compound; system; method; remark; result
SiO2(101) surface (α-cristobalite) bearing 4.9 OH/nm² as single silanols; "reaction O-AlEt2* → O-Al(CH2CH2)* + C2H6 (hydrogen transfer between ligands; following O-H* + AlEt3 → O-AlEt2* + C2H6; the grafted Al is bonded to one O and one OH of the surface), 1.63 nm² surface cell"; RPBE//r²SCAN+rVV10; not checked against measurements; "energy change of reaction, final state = separated products 1.27 eV; surface reaction energy excluding product desorption 1.41 eV; desorption energy of the gas-phase product -0.14 eV"
the gas-phase reaction Ru(EtCp)(dmpd) + H2O → Ru(EtCp)(OH) + Hdmpd; dmpd: 2,4-dimethylpentadienyl; transition-state theory on ωB97M(2)//PBE0-D3(BJ); "not checked against measurements; the saddle lies below the separated products; the barrier from the reactants' complex may be much higher"; "log10(k_obs/s⁻¹) under pseudo-first-order conditions, 100 Pa co-reactant, 200 °C -12.7; log10(k_obs/s⁻¹) under pseudo-first-order conditions, 100 Pa co-reactant, 300 °C -8.7; log10(k_obs/s⁻¹) under pseudo-first-order conditions, 100 Pa co-reactant, 400 °C -5.9"
bare Cu(111) versus amorphous SiO2 with 4.1 OH per nm²; "initial uptake of HfCl4 after the inhibitor bis(dimethylamino)dimethylsilane (100 Pa; a layer with a one-molecule gap in each cell wherever it stays), precursor at 10 Pa"; transition-state theory on r²SCAN+rVV10 (no better than guessing on published processes); "this method missed its lab check on sticking probabilities; first steps on ideal surfaces, not a film's selectivity; one patch of a glass that a learned potential made; the limits are for a further step that takes 1 s or no time; the slab has a lower form; this approach missed its lab check on selectivity; uptake on SiO2 may be too high"; "lower bound on the base-10 logarithm of the uptake rate on Cu(111) relative to SiO2 at 150 °C -2.9; lower bound on the base-10 logarithm of the uptake rate on Cu(111) relative to SiO2 at 250 °C -5.0; lower bound on the base-10 logarithm of the uptake rate on Cu(111) relative to SiO2 at 350 °C -6.1; upper limit of log10 of the uptake rate on Cu(111) over that on SiO2 at 150 °C 0.1; upper limit of log10 of the uptake rate on Cu(111) over that on SiO2 at 250 °C 0.5; upper limit of log10 of the uptake rate on Cu(111) over that on SiO2 at 350 °C 1.1"
H-precovered Si0.75Ge0.25(001)-(2×1), reaction site excepted, under −1.0% epitaxial strain to match Si; "reaction Si2H6(g) → SiH3* + SiH3* (dissociative adsorption; SiH3 goes to the Si atom and SiH3 to the Ge atom) at the two atoms of one dimer (bare Si and bare Ge), 2.36 nm² surface cell"; ωB97M-V//r²SCAN+rVV10; "r2SCAN+rVV10 missed its lab check on barriers; one random arrangement of the alloy"; "activation energy from the adsorbed state 0.87 eV; ΔE‡ measured from the infinitely separated reactants 0.26 eV; activation energy of the reverse reaction 2.80 eV; overall reaction barrier, maximum energy rise from any state to a subsequent state 0.87 eV"